DFT results

With HSE06@PBE, we obtain for a (100) slab of ordered In0.5Ga0.5S in Pmn2_1, orthorhombic (film 5.7 angstroms in thickness) a calculated band gap of 1.59 eV.

With PBEsol, we obtain for a (010) slab of CoNiGe2 in Pmn2_1, orthorhombic (film 15.8 angstroms in thickness) a calculated band gap of 0.00 eV.